{"formula": "FeGe2", "sg": "Fmmm", "case": "+2% biaxial strain in the (110) plane", "xc": "CHGNet 0.3.0 (machine-learned potential)", "energy relative to the unstrained cell [meV/atom]": 3.078, "mean in-plane stress, positive in tension [GPa]": 1.989}